{"compound": "vacant Si site near the interface between a SiO2 overlayer and Si0.75Ge0.25(001) constrained to the in-plane lattice of Si", "system": "4.8 Å into the Si0.75Ge0.25 from interface 2, at a site bonded to 1 Ge + 3 Si", "method": "HSE06", "remark": "one site in one model; a nearby site is lower; a lower state of another sort isn't counted; this method missed its lab check", "(0/-1) charge transition level above the VBM of Si0.75Ge0.25 [eV]": 0.52, "depth of the (0/-1) level below the Si0.75Ge0.25 conduction band minimum [eV]": 0.39, "0/-1 trap level above the valence band edge of amorphous SiO2 [eV]": 4.93, "(0/-1) charge transition level below the CBM of amorphous SiO2 [eV]": 2.55}
{"compound": "Si-O hydrolysis of Si(OH)3-OZr(OH)3(aq) by H2O (Zr silicate cluster)", "system": "3 further explicit waters, in pure water, associative path", "method": "ωB97M-V/SMD//B3LYP-D4", "remark": "this method missed its lab check; includes the metal's uptake of water; the metal may hold too few waters; forms with a further bridge, which can be much lower, were left out", "Gibbs free energy of association of the separated reactants into the reactant complex at 25 °C [kJ mol⁻¹]": -41.7, "Gibbs free energy of the first transition state (Si-O bond formation and H transfer) relative to the separated reactants at 25 °C [kJ mol⁻¹]": 36.0, "free energy of the adduct intermediate relative to the isolated reactants at 25 °C [kJ mol⁻¹]": 5.2, "ΔG of TS2 vs. separated reactants (Si–O cleavage, 25 °C) [kJ mol⁻¹]": 19.3, "Gibbs free energy change from the separated reactants to the product complex at 25 °C [kJ mol⁻¹]": -15.3}
{"compound": "HfZrO4", "space_group": "Pc", "system": "Si on Hf's site next to interstitial H, polar orthorhombic phase, Hf and Zr in alternate (001) planes, charge +1, C1 symmetry, local vibrational mode: the highest of 2, mainly a stretch of O-H", "method": "r²SCAN", "remark": "the structure may be metastable in r2SCAN", "kinetic energy distribution (KED) fraction for the H atom in the defect": 0.94, "fractional contribution to the kinetic energy of the mode from one oxygen atom located 0.98 Å from the defect hydrogen": 0.06}
{"compound": "AlMe2Cl adsorbed on diamond(111), with one H on each top C atom", "system": "coverage 1.14 per nm², intact", "method": "RPA+rSE@PBEsol//r²SCAN+rVV10", "remark": "not checked against measurements; counts from the monomer, though the vapour can be largely dimers", "electronic adsorption energy ΔE_ads, exothermic negative [eV]": -0.40}
{"compound": "wurtzite AlN co-doped with Ga (8.33% of cation sites) and Y (8.33% of cation sites)", "system": "stress-free, one quasi-random Al40Ga4Y4N48 cell", "method": "LDA", "remark": "the same calculation in r2SCAN+rVV10 missed its lab check", "thickness-extensional coupling factor squared, k_t² [%]": 8.7}
{"compound": "gas-phase reaction Mo(OtBu)5 → Mo(OH)(OtBu)4 + Me2C=CH2", "method": "ωB97M-V//PBE0-D3(BJ)", "remark": "not checked against measurements", "298 K reaction enthalpy [kJ mol⁻¹]": 55.5, "free energy change ΔG for the reaction at 298 K, 1 bar [kJ mol⁻¹]": -4, "free energy change ΔG for the reaction at 500 K, 1 bar [kJ mol⁻¹]": -45, "free energy change ΔG for the reaction at 700 K, 1 bar [kJ mol⁻¹]": -86}
{"compound": "zincblende SiGe", "system": "interstitial Ag (Ag_i) diffusion, an ordered alloy, path: the lowest for long-range travel, charge +1", "method": "r²SCAN", "remark": "not checked against measurements", "migration barrier at a hydrostatic volumetric strain of -1.5% [eV]": 0.415, "migration barrier at a hydrostatic volumetric strain of +1.5% [eV]": 0.362, "migration energy at -2% biaxial strain in the (001) plane for the most favorable orientation [eV]": 0.439, "migration energy at +2% biaxial strain in the (001) plane for the most favorable orientation [eV]": 0.347, "lowest migration barrier over all orientations with uniaxial stress along [110] giving -1% strain [eV]": 0.382, "lowest migration barrier over all orientations with uniaxial stress along [110] giving +1% strain [eV]": 0.362}
{"compound": "oxygen vacancy near the a-Al2O3/a-SiO2 interface", "system": "1.2 Å into the amorphous Al2O3 from interface 1", "method": "HISS", "remark": "one site in one model; a metastable level in HSE06; the same calculation in HSE06 missed its lab check", "+1/0 trap level above the valence band edge of amorphous Al2O3 [eV]": 4.18}